Computed values

PBEsol ΔSCF on HSE06 geometries gives an In atom (bonded to 5 O at 1.97 to 2.34 Å; 3.1 Å from the defect's centre; 0.4 Å into the amorphous SiO2 from the interface) at an O vacancy with added H and F (charge +2; 0.3 Å into the amorphous InGaZnO4 from the interface) in a stack of a-SiO₂ on a-InGaZnO₄ (remark: atoms' shifts narrowly missed their lab check; one small model of the interface; includes a wider rearrangement of the stack) an In 3d binding energy shift with respect to the same atom without the defect of 0.73 eV, an In 3d core-level shift in the initial-state approximation, with respect to the same atom in the absence of the defect of 0.74 eV and an In 3d chemical shift due to final-state effects, relative to the same atom in the defect-free system of -0.01 eV.

r²SCAN ΔSCF predicts that an In atom (with a share of the trapped electrons; neighbours O at 2.09, 2.11, 2.14 and 2.45 Å; nearest metal In at 2.81 Å; 3.11 Å from the defect) at interstitial H (charge -1; as a hydroxyl; nearest metals Ga at 2.4 Å, In at 2.6 Å, Ga at 2.8 Å, In at 3.0 Å and In at 3.1 Å) in amorphous InGaO_x (In/Ga = 2/1) (remark: not checked against measurements; a learned potential made the glass; metals trap two of the electrons, and in HSE06 such forms are almost never as stable as charge +1; without the cell's charged background, about 0.2 eV higher per unit of positive charge) has an In 3d BE shift vs. mean In BE of the defect-free film of -0.31 eV.

HSE06 ΔSCF on r²SCAN geometries gives an In atom (neighbours O at 2.11, 2.21, 2.22, 2.23, 2.45 and 2.51 Å; H at 1.92 Å; nearest metal In at 3.33 Å; 1.92 Å from the defect) at an O vacancy with one H 3.8 Å away (charge -1; as H on metal; the missing O was bonded to 3 In; the metals nearest to the vacant site are In at 1.8 Å, In at 1.9 Å, In at 2.2 Å, In at 3.5 Å and In at 3.5 Å) in glassy In₂O₃ (remark: not checked against measurements; a learned potential made the glass; it may ionize in a larger cell; metals trap two of the electrons, and in HSE06 such forms are almost never as stable as charge +1; without the cell's charged background, about 0.2 eV higher per unit of positive charge) an In 3d BE shift vs. mean In BE of the defect-free film of -0.06 eV.

r²SCAN ΔSCF on HSE06 geometries predicts that an In atom (bonded to 5 O at 2.08 to 2.19 Å; 2.7 Å from the defect's centre; 3.5 Å into the amorphous In2O3 from the interface) at interstitial H (charge +1; 2.1 Å into the amorphous In2O3 from the interface) in a stack of a-HfO₂ on a-In₂O₃ (remark: atoms' shifts narrowly missed their lab check; one small model of the interface) has a ΔBE(In 3d) vs. the interior mean of defect-free amorphous In₂O₃ of 0.33 eV.

r²SCAN ΔSCF gives an In atom (with a share of the trapped electrons; neighbours O at 2.06, 2.07, 2.23 and 2.27 Å; nearest metal In at 2.66 Å; 2.91 Å from the defect) at interstitial H (charge -1; as a hydroxyl; nearest metals Zn at 2.4 Å, Zn at 2.5 Å, In at 2.9 Å, Zn at 3.0 Å and In at 3.1 Å) in amorphous InZnO_x (In/Zn = 1/2) (remark: not checked against measurements; a learned potential made the glass; it may ionize in a larger cell; metals trap two of the electrons, and in HSE06 such forms are almost never as stable as charge +1; includes a lasting rearrangement of the glass; without the cell's charged background, about 0.2 eV higher per unit of positive charge) an In 3d BE shift vs. mean In BE of the defect-free film of -0.39 eV.